Calculated properties

Compound & Symmetry & Theory & Result \\
\hline
Ta-Tc compound TaTc & No. 221 & r²SCAN & energy of formation -0.58 eV per atom \\
La12Ni6Te & Im-3 & PBEsol+DMFT at 600 K with a fixed double counting, paramagnetic & paramagnet's gap by DMFT 0.0 eV; mass enhancement by DMFT 1.00; electronic heat capacity coefficient γ by DMFT, per formula unit 54.0 mJ/(mol K²); largest instantaneous local moment along one axis by DMFT 1.01 μB; paramagnet's largest lasting local moment along one axis by DMFT 0.00 μB \\